crystal; symmetry; case; method; volume [Å³/atom]
ordered GeS0.2Se0.6Te0.2; R3m; at 1.5 GPa; r2SCAN meta-GGA; 23